First-principles data

| crystal | symmetry | case | theory | remark | result |
|---|---|---|---|---|---|
| GaAlO3 | R32 | O vacancy, site 9e at 0.71 0 0.5 | r2SCAN with HSE06 band edges | - | emission bandwidth at 300 K for electron capture by a center of charge +1 0.80 eV |
| Mg3N2 | Ia-3, No. 206 | substitutional Cu on the Mg site | r2SCAN with HSE06 band edges | further charges may be stable | spectral width of the emission at T = 300 K (h⁺ capture, initial q = -1) 0.43 eV |